Simulation summary

Formula  System  Functional  Remark  Result
slab model of the orthorhombic Pca21 Hf₀.₅Zr₀.₅O₂ (111) surface (free-standing, 8 cation layers)  polar axis c, Hf and Zr in alternate planes, in-plane lattice relaxed, with areas as cut, bare  r2SCAN+rVV10  not checked against measurements  average bond length in cation layer 1 from the positive polar surface 2.111 Å; average bond length in cation layer 2 from the positive polar surface 2.127 Å; average bond length in cation layer 3 from the positive polar surface 2.128 Å; average bond length in cation layer 4 from the positive polar surface 2.127 Å; average bond length in cation layer 5 from the positive polar surface 2.128 Å; average bond length in cation layer 6 from the positive polar surface 2.127 Å
slab model of the orthorhombic Pca21 ZrO₂ (011) surface (free-standing, 8 cation layers)  polar axis [001], NH₃-covered surfaces (1 NH₃/38 Å² each)  r2SCAN+rVV10  not checked against measurements; it may have no barrier to the lower form; only metastable  average bond length in cation layer 1 from the positive polar surface 2.108 Å; average bond length in cation layer 2 from the positive polar surface 2.157 Å; average bond length in cation layer 3 from the positive polar surface 2.125 Å; average bond length in cation layer 4 from the positive polar surface 2.133 Å; average bond length in cation layer 5 from the positive polar surface 2.127 Å; average bond length in cation layer 6 from the positive polar surface 2.135 Å
a free-standing (100) film of 2 cation layers cut from polar orthorhombic (Pca21) HfO2  polar axis c, bare  r2SCAN+rVV10  not checked against measurements; the film left that phase as it relaxed, and what it became depends on the search  mean cation–anion bond length in cation layer 1 (numbered from the surface, average of the two faces) 2.014 Å
isolated GaN(101̄0) slab of 6 cation planes built from the P6_3mc wurtzite phase  (2×1) surface cell of 33 Å², 2 NH₃ adsorbed per side  r2SCAN+rVV10  not checked against measurements  mean cation–anion bond length in cation layer 1 (numbered from the surface, average of the two faces) 1.940 Å; mean cation–anion bond length in cation layer 2 (numbered from the surface, average of the two faces) 1.948 Å; mean cation–anion bond length in cation layer 3 (numbered from the surface, average of the two faces) 1.948 Å
C2/m β-Ga₂O₃ as a free-standing (001) film of 6 cation layers  indexed on a 12.2 × 3.0 × 5.8 Å cell, 2×1 cell, with 2 × (O replaced by 2 F) on each face per 37 Å² cell  r2SCAN+rVV10  not checked against measurements  mean cation–anion bond length in cation layer 1 (numbered from the surface, average of the two faces) 1.907 Å; mean cation–anion bond length in cation layer 2 (numbered from the surface, average of the two faces) 1.931 Å; mean cation–anion bond length in cation layer 3 (numbered from the surface, average of the two faces) 1.930 Å
anatase TiO₂ (001) (bulk I41/amd, free-standing slab, 5 cation layers)  uncovered surfaces  r2SCAN+rVV10  not checked against measurements  mean cation–anion bond length in cation layer 1 (numbered from the surface, average of the two faces) 1.879 Å; mean cation–anion bond length in cation layer 2 (numbered from the surface, average of the two faces) 1.944 Å; mean cation–anion bond length in cation layer 3 (numbered from the surface, average of the two faces) 1.945 Å
freestanding (111)-oriented cubic fluorite CeO₂ (Fm-3m) film 8 cation layers thick  uncovered surfaces  r2SCAN+rVV10  not checked against measurements  mean cation–anion bond length in cation layer 1 (numbered from the surface, average of the two faces) 2.342 Å; mean cation–anion bond length in cation layer 2 (numbered from the surface, average of the two faces) 2.348 Å; mean cation–anion bond length in cation layer 3 (numbered from the surface, average of the two faces) 2.351 Å; mean cation–anion bond length in cation layer 4 (numbered from the surface, average of the two faces) 2.351 Å
unsupported (001) slab of rutile GeO₂ (space group P42/mnm) containing 6 cation layers  uncovered surfaces  r2SCAN+rVV10  not checked against measurements  mean cation–anion bond length in cation layer 1 (numbered from the surface, average of the two faces) 1.789 Å; mean cation–anion bond length in cation layer 2 (numbered from the surface, average of the two faces) 1.931 Å; mean cation–anion bond length in cation layer 3 (numbered from the surface, average of the two faces) 1.892 Å